| crystal | case | theory | result |
|---|---|---|---|
| gaseous IrI2⁻ | triplet, anion of: iridium diiodide | ωB97X-D3(BJ) | Ir-I distance (center to ligand) 2.559 Å; I-Ir-I angle 180 degrees |
| gaseous IrI(CO)2 | name: dicarbonyliodoiridium | ωB97X-D3(BJ) | Ir-I distance 2.518 Å; Ir-C distance (center to ligand) 1.834 Å; C-Ir-C angle 85 degrees; smallest C-Ir-I angle 134 degrees; largest C-Ir-I angle 141 degrees |
| the gas-phase ligand exchange Ir(acac)(CO)2 + AlI3 → IrI(CO)2 + Al(acac)I2 | acac: acetylacetonate | ωB97X-D3(BJ) | Ir-I distance (new bond in the first product) 2.52 Å; Ir-I Mayer bond order (new bond in the first product) 1.04; Hirshfeld charge on the Ir in the first product 0.05 e; Al-O distance (new bond in the second product) 1.80 Å; Al-O Mayer bond order (new bond in the second product) 1.59; Hirshfeld charge on the Al in the second product 0.38 e |
| gas-phase reaction IrF₆ + HI → IrF₅I + HF | - | ωB97X-D3(BJ) | Ir-I distance (new bond in the first product) 2.56 Å; Ir-I Mayer bond order (new bond in the first product) 0.92; Hirshfeld charge on the Ir in the first product 0.63 e; H-F distance (new bond in the second product) 0.93 Å; H-F Mayer bond order (new bond in the second product) 0.97 |
| gas-phase protolysis Ir(MeCp)(chd) + HI → Ir(chd)I + MeCpH | MeCpH: 1-methylcyclopentadiene, chd: 1,3-cyclohexadiene | ωB97X-D3(BJ) | Ir-I distance (new bond in the first product) 2.52 Å; Ir-I Mayer bond order (new bond in the first product) 1.01; Hirshfeld charge on the Ir in the first product 0.10 e; H-C distance (new bond in the second product) 1.11 Å; H-C Mayer bond order (new bond in the second product) 0.92 |